DFT results

- CsCuH4SO5 in Cm: MACE-MPA-0 (machine-learned potential) V/N 14.0 Å^3/atom
- VMnZn6 in P4/mmm, -0.8% biaxial strain in the (001) plane: GGA-PBEsol (remark: doubtful) strain along the (001) plane normal 0.815 %
- Sr₂FeNbO₆ (strontium iron niobium oxide) in P4/mmm: r²SCAN magnetic moment per atom 0.47 μB/atom
- antifluorite Na₂Te, uniaxial strain ε = +0.8% along [111]: GGA-PBE energy difference ΔE with respect to the unstrained lattice 0.189 meV atom⁻¹, axial stress under uniaxial loading (tensile positive) 0.231 GPa
- Ba₂TiRuO₆ (barium titanium ruthenium oxide) in P4/mmm, +1.5% equibiaxial strain in (100), other strain components zero: rSCAN (remark: doubtful) magnetic moment per atom 0.01 μB/atom
- Ca₄ZnO₅ (calcium zinc oxide) in I4/mmm: rigid-ion Morse (force field) GH 68.63 GPa, E_VRH 173.7 GPa, single-crystal elastic constant C11 204.9 GPa, single-crystal elastic constant C12 106.0 GPa, single-crystal elastic constant C13 53.88 GPa, single-crystal elastic constant C33 273.6 GPa
- Li₄ZrTiSi₂O₁₀ in P4mm, biaxially strained by -2.4% in the (001) plane: HSE calculated E_gap 5.31 eV
- CsRbLi₄Cl₆ (cesium rubidium lithium chloride) in C2/m: HSE06@PBE calculated E_gap 6.44 eV
- ordered PtGe₀.₅Si₀.₅ in P2₁/m: GGA-PBEsol electronic DOS in a window of about ±0.2 eV centered on the Fermi energy 0.246 states/eV per atom
- YSc₂InN₄ (yttrium scandium indium nitride) in I4̄m2, uniaxial strain ε = -3% along [110]: GGA-PBEsol energy difference ΔE with respect to the unstrained lattice 11.69 meV atom⁻¹, axial stress under uniaxial loading (tensile positive) -10.09 GPa
- PdIrGe (palladium iridium germanide) in P4/nmm: SevenNet-l3i5 (machine-learned potential) formation energy from the elements -0.27 eV atom⁻¹
- HfSn₂PtSe₈ (hafnium tin platinum selenide) in C2/m: HSE calculated lowest direct bandgap 0.748 eV
- cubic CoSe₂ in Pa3̄, uniaxial strain ε = +2% along [111]: GGA-PBEsol electronic DOS in a window of about ±0.4 eV centered on the Fermi energy 0.725 states/eV per atom, energy difference ΔE with respect to the unstrained lattice 3.328 meV atom⁻¹, axial stress under uniaxial loading (tensile positive) 3.402 GPa
- Ga₃AsP₂O₁₂ in C2, biaxially strained by -0.8% in the (100) plane: GGA-PBEsol (remark: without LO-TO splitting) highest phonon wavenumber at q = 0 (without LO–TO splitting) 1155 cm-1
- HgBr₂ (mercury bromide) in P4₂/nmc, -3% equibiaxial strain in (001), other strain components zero: rev-vdW-DF2 (remark: without LO-TO splitting) highest phonon wavenumber at q = 0 (without LO–TO splitting) 174 cm-1
- Pb2ZrSnO6 in Pmm2, +1.5% uniaxial strain along [100], other dimensions held: HSE06@PBE (remark: doubtful: the k-points may have missed a band edge, or a crossing of bands) calculated E_gap 3.88 eV
- AgF (silver fluoride) in Pm3̄m, biaxially strained by -1% in the (001) plane: SCAN (remark: doubtful) electronic DOS in a window of about ±0.2 eV centered on the Fermi energy 0.058 states/eV per atom
- Ag2Cu2PF in P4mm: r²SCAN formation energy from the elements -0.32 eV atom⁻¹
- Ga3Al2N2As3 in Imm2: PET-MAD-S 1.6 (machine-learned potential) formation energy from the elements -0.44 eV atom⁻¹
- TaNb₂C₃ (tantalum niobium carbide) in P3̄m1: GGA-PBE mass density 9.931 g cm⁻³, nearest-neighbor distance averaged over all atoms 2.233 angstrom, unit cell dimension a 3.165 angstrom, lattice parameter c 7.762 angstrom, average C-site bond length (6 nearest neighbors) 2.239 angstrom
- 3R-CaSi2 in R-3m, +2.4% biaxial strain in the (0001) plane: PET-OMat-S (machine-learned potential) energy difference ΔE with respect to the unstrained lattice 11.94 meV atom⁻¹, mean in-plane stress (negative in compression) 3.337 GPa
- ordered NbAs₀.₂₅P₀.₇₅ in C2: PET-MAD-S 1.6 (machine-learned potential) bulk modulus B0 168 GPa
- LiFeAs₂O₇ in C2, in the unit cell of LiAlAs₂O₇: GGA-PBEsol highest spin moment of any atom 3.969 Bohr magnetons; vs measured: unstrained LiFeAs2O7 (C2): ordered moment 4.28 μB (for Fe, incommensurate spiral structure, neutron powder diffraction)
- Fe₃Ni₃C₂ (iron nickel carbide) in C2, uniaxial strain ε = -3% along [001]: GGA-PBE magnetic moment per atom 0.82 μB/atom